Calculated properties

Mg-Pt-Cu compound Mg2PtCu (Fm-3m, no. 225); PET-MAD-S 1.6 (machine-learned potential) (remark: without LO-TO splitting); top zone-centre optical mode 302 cm-1
beta-TaNO, (001) biaxial strain, ε = -2%; PBEsol; computed energy band gap 1.8 eV; vs measured: unstrained TaNO (P21/c): band gap 2.4 eV
strontium iron sulfide (SrFe2S4) (I4/m, no. 87), at the lattice parameters of BaFe2S4; SevenNet-l3i5 (machine-learned potential); lowest Γ-point phonon frequency excluding acoustic modes (imaginary reported as negative) -28.69 cm-1
CdIr2Sn2 (P-3m1), +1% biaxial strain in the (0001) plane; HISS; V/N 19 Å³/atom
Sr-Mg-Zn compound SrMg2Zn2 (C2/m, no. 12); r2SCAN; V/N 25 Å³/atom
Sr4BrCl3I4 (P1); rVV10; electron effective mass 0.32 m₀
NiCo2Ge2 (P3m1); r2SCAN; electron-phonon resistivity at 300 K 19 uOhm cm
CsLi5Bi2 (P3m1); HSE06; V/N 29 Å³/atom
magnesium zinc oxide (MgZnO2) (P4/mmm, no. 123), +3% [110] uniaxial strain; r2SCAN (remark: doubtful: two programs disagree under PBEsol); lattice contribution to the c-axis thermal conductivity at 300 K 14.06 W m⁻¹ K⁻¹
cesium magnesium silver telluride (CsMgAgTe2) (Cmme, no. 67); HSE06; computed energy band gap 3.0 eV
lanthanum ruthenium silicide (LaRuSi3) (I4mm, no. 107); HSE12s; near-Fermi-level density of states (DOS, window half-width ≈ 0.2 eV) 0.295 states/eV per atom
lead aluminum tantalum oxide (Pb2AlTaO6) (Fm-3m, no. 225), under 4.5 GPa pressure; PBEsol (remark: without LO-TO splitting); top zone-centre optical mode 852 cm-1